Calculated properties

| Compound | Symmetry | Functional | p-type doping limit relative to the valence band maximum [eV] | n-type dopability limit below the conduction-band minimum (CBM) [eV] |
|---|---|---|---|---|
| rhombohedral Zn2Cd3Mg3S8 | R3m, rhombohedral | the study of doping limits (r2SCAN+rVV10, against HSE06's band edges) | 0.08 | -0.21 |
| orthorhombic CuBS2 | Pna21, orthorhombic | the study of doping limits (r2SCAN, against HSE06's band edges) | -0.58 | 1.95 |